Simulation summary

MgLaNi2Ga2 (P-3m1), +0.8% biaxial strain in the (0001) plane by r2SCAN meta-GGA -> density of states within about 0.2 eV of the Fermi level 0.563 states/eV per atom, energy relative to the unstrained cell 1.247 meV/atom, mean in-plane stress, positive in tension 1.609 GPa
Hg₂PbSe₂Te (Immm, no. 71) by TM -> density of states within about 0.2 eV of the Fermi level 0.312 states/eV per atom
GaNa₂I₃ (C2/m, no. 12), C2/m ordered phase by MACE-MPA-0 (machine-learned potential) -> shear modulus (Hill average) 7.68 GPa, Young's modulus (Hill average) 19.88 GPa, highest zone-centre vibration of the computed cell 137.8 cm⁻¹, energy relative to the Immm order 0.172 meV/atom, Poisson's ratio (Hill average) 0.295, longitudinal speed of sound in a polycrystal 2.625 km/s
WZn₃N₄ (I4̄2m, no. 121) by RPA@r2SCAN (remark: doubtful: it includes the strain energy of another functional's geometry) -> energy of formation -0.30 eV per atom
Sn₃TeS₃Se₂ (P3m1, no. 156) by RPA@r2SCAN -> energy of formation -0.43 eV per atom
Ga₆AuAg₂Ni₃Pd₃ (R3, no. 146) by DFT (PBEsol) -> density of states within about 0.4 eV of the Fermi level 0.465 states/eV per atom
CrCs₂Br₆ (Fm3̄m, no. 225) by TPSS -> theoretical band gap 0.00 eV
Ba2PtNiSb2 (P-6m2) by WC -> net moment 0.00 μB per atom